First-principles data

Ge₂BiSbSe₅ (space group Cm) | r2SCAN | formation energy -0.23 eV/atom
Mn₃Pb (space group P6₃/mmc) | PET-OMat-S (machine-learned potential) | formation energy 0.33 eV/atom